Calculations on Os35Cu (P-6m2) (no spin) with DFT-r2SCAN yield a theoretical density of 22.19 g/cm³, an energy of cohesion of 7.97 eV atom⁻¹ and a DOS at the Fermi level of 0.581 per eV per atom.
Calculations on Ni2BaB2 (Cmcm) with DFT-r2SCAN yield a theoretical density of 5.70 g/cm³, a decomposition energy ΔEd (compound minus competing phases) of -43 meV/atom, an energy of cohesion of 5.11 eV atom⁻¹ and a DOS at the Fermi level of 0.43 per eV per atom.
Calculations on WB4 (P63/mmc) with DFT-r2SCAN yield a theoretical density of 9.13 g/cm³, an energy of cohesion of 6.79 eV atom⁻¹ and a DOS at the Fermi level of 0.089 per eV per atom.
With DFT-PBEsol, we obtain for MgTi2B6 (C2/m) a theoretical density of 3.93 g/cm³, a decomposition energy ΔEd (compound minus competing phases) of 30 meV/atom and a DOS at the Fermi level of 0.17 per eV per atom.
Calculations on Sc20Cs9S32 (P-3m1) with r2SCAN+rVV10 yield a theoretical density of 3.46 g/cm³, a decomposition energy ΔEd (compound minus competing phases) of 49 meV/atom, an energy of cohesion of 5.18 eV atom⁻¹ and a DOS at the Fermi level of 0.22 per eV per atom.
Calculations on Pd2Co4CuTe12 (P-31m) with r2SCAN+rVV10 yield a theoretical density of 8.01 g/cm³, a decomposition energy ΔEd (compound minus competing phases) of 19 meV/atom, an energy of cohesion of 3.54 eV atom⁻¹ and a DOS at the Fermi level of 0.34 per eV per atom.
Calculations on In3Gd12PbO24 (R-3) with DFT-r2SCAN yield a theoretical density of 7.66 g/cm³, a decomposition energy ΔEd (compound minus competing phases) of 27 meV/atom and an energy of cohesion of 6.33 eV atom⁻¹.
With DFT-r2SCAN, we obtain for MS2-lithium monoboride a theoretical density of 1.29 g/cm³, a decomposition energy ΔEd (compound minus competing phases) of 41 meV/atom, an energy of cohesion of 4.08 eV atom⁻¹ and a DOS at the Fermi level of 0.15 per eV per atom.
With DFT-r2SCAN, we obtain for VTi5Hf3 (P-62m) a theoretical density of 8.07 g/cm³, a decomposition energy ΔEd (compound minus competing phases) of 43 meV/atom, an energy of cohesion of 5.21 eV atom⁻¹ and a DOS at the Fermi level of 0.82 per eV per atom.
With DFT-r2SCAN, we obtain for Ga11Cs27Te10 (P3) a theoretical density of 3.88 g/cm³, a decomposition energy ΔEd (compound minus competing phases) of 56 meV/atom and an energy of cohesion of 2.31 eV atom⁻¹.
With r2SCAN+rVV10, we obtain for ZnLa2BaSe5 (Pnma) a theoretical density of 5.68 g/cm³, a decomposition energy ΔEd (compound minus competing phases) of 73 meV/atom and an energy of cohesion of 4.84 eV atom⁻¹.
With DFT-r2SCAN, we obtain for Ca15PoS14 (Immm) a theoretical density of 2.93 g/cm³, a decomposition energy ΔEd (compound minus competing phases) of 26 meV/atom and an energy of cohesion of 4.87 eV atom⁻¹.